Calculated properties

Q: What does rev-vdW-DF2 give for Ti(CH3CH(CH3)O)4(NH3) adsorbed on N/Ti-terminated TiN(100)?
A: The Ti–N bond length in the adsorbate is 2.31 angstrom.